First-principles data

[r2SCAN meta-GGA] monoclinic RbSc(CO3)2 [C2/c, no. 15], (1 1 -1) face: surface energy = 0.47 J/m²
[r2SCAN meta-GGA] rhombohedral Ca5Fe6O14 [R-3, no. 148]: bulk modulus = 94 GPa